Calculated properties

monoclinic Cu2SiS3, +3% (001) biaxial strain, out-of-plane dimension fixed by r2SCAN+D3(BJ)-ATM => electron effective mass m* 0.24 mₑ
CaTlO6I (P312) by r2SCAN-L => electron effective mass m* 0.42 mₑ
monoclinic C20H12As4S4 (C2/c, No. 15) by DFT (LDA) (remark: doubtful) => electron effective mass m* 2.27 mₑ
Rb2InBiCl6 (R3) by mBJ => electron effective mass m* 0.75 mₑ
orthorhombic-I HfO2, sheared by +4.5% between the [001] and [010] axes by DFT-PBEsol => electron effective mass m* 1.18 mₑ
CdZn6Se7 (R3m), -0.75% biaxial strain in the (0001) plane by DFT (r2SCAN) => electron effective mass m* 0.12 mₑ
BaMgMnO4 (I4mm) by DFT (r2SCAN) (remark: doubtful) => electron effective mass m* 0.45 mₑ
α-As2Te3 (C2/m, No. 12) by PBEsol+D3 (remark: doubtful) => electron effective mass m* 0.12 mₑ; vs expt.: electron mass 0.36 m_e (300 K)
triclinic KHSeO3 (P-1, No. 2) by DFT (LDA) => electron effective mass m* 1.67 mₑ
hexagonal ZnTe (P6_3mc, No. 186) by hybrid DFT (HSE06) => electron effective mass m* 0.12 mₑ; vs expt.: ZnTe (F-43m): electron mass 0.124 m_e (conduction band edge)
CsFeF6 (R-3m) by DFT-PBEsol (remark: doubtful: two programs disagree under PBEsol) => electron effective mass m* 5.07 mₑ
tetragonal MgSnO3 (magnesium tin oxide) (P4mm, No. 99), at the lattice parameters of MgTiO3 by r2SCAN+rVV10 => electron effective mass m* 0.28 mₑ
hexagonal LaYO3 (lanthanum yttrium oxide) (P-6m2, No. 187), +1.6% (0001) biaxial strain, out-of-plane dimension fixed by DFT (r2SCAN) => electron effective mass m* 0.56 mₑ
cubic double perovskite TaScPb2O6 by hybrid DFT (HSE06) => electron effective mass m* 0.28 mₑ
C6H8N2O4S (P21/m) by r2SCAN+D4 (remark: doubtful) => electron effective mass m* 3.18 mₑ
triclinic C6H5BrN2 (P-1, No. 2) by r2SCAN+D4 (remark: doubtful) => electron effective mass m* 7.31 mₑ
tetragonal MoK2OCl5 (I4mm, No. 107), under uniaxial strain of -1% in the [100] direction by DFT (r2SCAN) (remark: doubtful) => electron effective mass m* 1.92 mₑ
trigonal NaBaLaBr6 (sodium barium lanthanum bromide) (P3, No. 143), (0001) biaxial strain, ε = -0.5% by hybrid DFT (HSE06) (remark: doubtful: the differences between the cells may be largely numerical noise or rounding) => electron effective mass m* 1.25 mₑ
cubic NaCs2NF6 (Fm-3m, No. 225), external pressure of 3 GPa by DFT-PBEsol => electron effective mass m* 1.48 mₑ
orthorhombic HfScNO2 (I2_12_12_1, No. 24), (001) biaxial strain, ε = -1% by DFT (LDA) => electron effective mass m* 0.56 mₑ
Sr4TeSe3 (P4/mmm) by DFT-PBEsol (remark: doubtful) => electron effective mass m* 0.34 mₑ
tetragonal Rb2GeBr2I2 (I4/mmm, No. 139) by hybrid DFT (HSE06) => electron effective mass m* 0.21 mₑ
trigonal HfSn4Se10 (hafnium tin selenide) (P-3m1, No. 164), +1% (0001) biaxial strain, out-of-plane dimension fixed by r2SCAN+D3(BJ) => electron effective mass m* 0.49 mₑ
monoclinic CsGaSe2 (cesium gallium selenide) (C2/c, No. 15) by SOGGA (remark: doubtful) => electron effective mass m* 0.60 mₑ